DFT results

1. AlGaNP(11-20) (P3m1), 7.0-Å-thick slab: GGA-PBEsol avg. NN distance r_NN 1.973 Å, film thickness t from the outermost nuclear positions 6.346 Å, minimum distance between any two atoms 1.802 Å
2. CdZn (P-6m2), (11-20) surface, 8.7 Å film: GGA-PBE avg. NN distance r_NN 2.741 Å, film thickness t from the outermost nuclear positions 7.934 Å, minimum distance between any two atoms 2.615 Å
3. Al5Co2(001) (C2/m), 17.8-Å-thick slab: DFT-LDA avg. NN distance r_NN 2.420 Å, film thickness t from the outermost nuclear positions 17.36 Å, minimum distance between any two atoms 2.381 Å
4. GaAuTe2(11-20) (R3m), 6.7-Å-thick slab: GGA-PBEsol avg. NN distance r_NN 2.607 Å, film thickness t from the outermost nuclear positions 5.215 Å, minimum distance between any two atoms 2.551 Å
5. NbS2 (P-3m1), sheet, 4 layers: PBE+D3(BJ) avg. NN distance r_NN 2.468 Å, thickness between the outermost atoms 20.34 Å, average spacing between neighboring layers 5.741 Å
6. HfSe2 (P63/mmc), 2D slab, 4-layer: PBE+D3(BJ) avg. NN distance r_NN 2.690 Å, thickness between the outermost atoms 22.63 Å, average spacing between neighboring layers 6.420 Å
7. MoTa2(001) (Fmmm), 13.6-Å-thick slab: GGA-PBE avg. NN distance r_NN 2.703 Å, film thickness t from the outermost nuclear positions 11.08 Å, minimum distance between any two atoms 2.676 Å
8. Y2O3(0001) (R-3c), 5.1-Å-thick slab: GGA-PBE avg. NN distance r_NN 2.107 Å, film thickness t from the outermost nuclear positions 3.737 Å, minimum distance between any two atoms 2.066 Å
9. ZrN(10-10) (P63/mmc), 10.9-Å-thick slab: DFT-LDA avg. NN distance r_NN 2.213 Å, film thickness t from the outermost nuclear positions 9.531 Å, minimum distance between any two atoms 2.170 Å
10. CoRuSi2(110) (P4/mmm), 6.1-Å-thick slab: GGA-PBEsol avg. NN distance r_NN 2.376 Å, film thickness t from the outermost nuclear positions 4.139 Å, minimum distance between any two atoms 2.273 Å
11. 2H-CuScO2 (P63/mmc), (11-20) surface, 8.0 Å film: GGA-PBEsol avg. NN distance r_NN 1.882 Å, film thickness t from the outermost nuclear positions 6.277 Å, minimum distance between any two atoms 1.819 Å
12. ordered Ge0.5Si0.5O2(110) (C2221), 15.2-Å-thick slab: GGA-PBE avg. NN distance r_NN 1.664 Å, film thickness t from the outermost nuclear positions 14.07 Å, minimum distance between any two atoms 1.621 Å
13. ordered In0.4Ga0.4Al0.2As(010) (Cm), 4.1-Å-thick slab: GGA-PBEsol avg. NN distance r_NN 2.452 Å, film thickness t from the outermost nuclear positions 2.726 Å, minimum distance between any two atoms 2.408 Å
14. BaMnGe (P4/nmm), (100) surface, 5.9 Å film: DFT-LDA (remark: doubtful: this method may have relaxed the cell to another structure than the given one) avg. NN distance r_NN 2.624 Å, film thickness t from the outermost nuclear positions 5.059 Å, minimum distance between any two atoms 2.353 Å
15. WNbSi4(010) (Cmmm), 16.1-Å-thick slab: GGA-PBE avg. NN distance r_NN 2.591 Å, film thickness t from the outermost nuclear positions 14.42 Å, minimum distance between any two atoms 2.533 Å
16. Au3CuSn4 (C2/m), (100) surface, 16.1 Å film: GGA-PBEsol avg. NN distance r_NN 2.672 Å, film thickness t from the outermost nuclear positions 15.70 Å, minimum distance between any two atoms 2.542 Å
17. Al4CuAu(100) (I422), 6.1-Å-thick slab: GGA-PBEsol avg. NN distance r_NN 2.501 Å, film thickness t from the outermost nuclear positions 4.543 Å, minimum distance between any two atoms 2.482 Å
18. Sn2AgPd2(11-20) (P3m1), 6.7-Å-thick slab: GGA-PBEsol avg. NN distance r_NN 2.681 Å, film thickness t from the outermost nuclear positions 4.645 Å, minimum distance between any two atoms 2.604 Å
19. hcp Ag(0001), 21.1-Å-thick slab: GGA-PBEsol avg. NN distance r_NN 2.861 Å, film thickness t from the outermost nuclear positions 18.68 Å, minimum distance between any two atoms 2.858 Å
20. NiRuSi4(100) (C2/m), 6.2-Å-thick slab: GGA-PBEsol avg. NN distance r_NN 2.329 Å, film thickness t from the outermost nuclear positions 4.509 Å, minimum distance between any two atoms 2.301 Å
21. CoVSi(110) (F-43m), 11.4-Å-thick slab: r²SCAN avg. NN distance r_NN 2.277 Å, film thickness t from the outermost nuclear positions 9.446 Å, minimum distance between any two atoms 2.230 Å
22. pyrite PdSe2(100), 12.4-Å-thick slab: GGA-PBEsol avg. NN distance r_NN 2.460 Å, film thickness t from the outermost nuclear positions 10.85 Å, minimum distance between any two atoms 2.402 Å
23. CaF2-type Al2Pt(110), 8.4-Å-thick slab: GGA-PBE avg. NN distance r_NN 2.520 Å, film thickness t from the outermost nuclear positions 6.126 Å, minimum distance between any two atoms 2.518 Å
24. delta-WN (P-6m2), (11-20) surface, 7.2 Å film: GGA-PBE avg. NN distance r_NN 2.142 Å, film thickness t from the outermost nuclear positions 5.608 Å, minimum distance between any two atoms 2.107 Å
25. V2CB(110) (P4/mmm), 8.4-Å-thick slab: GGA-PBE avg. NN distance r_NN 2.050 Å, film thickness t from the outermost nuclear positions 6.599 Å, minimum distance between any two atoms 1.949 Å
26. NiFeB2(010) (Pmc21), 11.8-Å-thick slab: GGA-PBE (remark: doubtful) avg. NN distance r_NN 1.935 Å, film thickness t from the outermost nuclear positions 10.60 Å, minimum distance between any two atoms 1.699 Å
27. Ga3As2Sb(100) (Imm2), 4.1-Å-thick slab: GGA-PBEsol avg. NN distance r_NN 2.440 Å, film thickness t from the outermost nuclear positions 2.973 Å, minimum distance between any two atoms 2.401 Å
28. VTiCN (R3m), (11-20) surface, 8.8 Å film: GGA-PBEsol avg. NN distance r_NN 1.986 Å, film thickness t from the outermost nuclear positions 7.469 Å, minimum distance between any two atoms 1.903 Å
29. wilkmanite (Ni3Se4), (001) facet, 15.8-Å-thick slab: r²SCAN avg. NN distance r_NN 2.347 Å, film thickness t from the outermost nuclear positions 15.24 Å, minimum distance between any two atoms 2.248 Å
30. rock-salt AgCl (Fm-3m), (001) surface, 11.2 Å film: GGA-PBE avg. NN distance r_NN 2.774 Å, film thickness t from the outermost nuclear positions 8.563 Å, minimum distance between any two atoms 2.747 Å
31. InTe (P63/mmc), 2D slab, 3-layer: PBE+D3(BJ) avg. NN distance r_NN 2.824 Å, thickness between the outermost atoms 23.14 Å, average spacing between neighboring layers 8.769 Å
32. PdCo2Si6 (P-3m1), (10-11) surface, 6.2 Å film: DFT-LDA avg. NN distance r_NN 2.275 Å, film thickness t from the outermost nuclear positions 4.659 Å, minimum distance between any two atoms 2.218 Å